Computed values

HfS2 [Pca21]
functional: BLYP
remark: doubtful: it includes the strain energy of another functional's geometry
formation energy from the elements: -1.48 eV atom⁻¹

Al₂Ru₂TaGe [I4/mmm]
functional: PET-OMat-S (machine-learned potential)
elastic tensor component C44: 81.30 GPa
Voigt-Reuss-Hill Poisson ratio ν_VRH: 0.301
speed of sound (longitudinal, polycrystalline): 5.562 km/s
transverse sound velocity v_t of the polycrystalline aggregate: 2.968 km/s
Debye temperature derived from elastic moduli: 403.4 K

Bi₂NiRuTi₂ [I4̄2d], (001) biaxial strain, ε = +1.6%
functional: PBEsol
remark: doubtful: the gap is so narrow that the bands may be inverted
hole eff. mass (directional harmonic avg.): 0.696 m0

Cu₄PdAg₃Hf₄ [Cmmm]
functional: SOGGA
D(E) averaged from about 0.4 eV below to about 0.4 eV above E_F: 0.449 states/eV per atom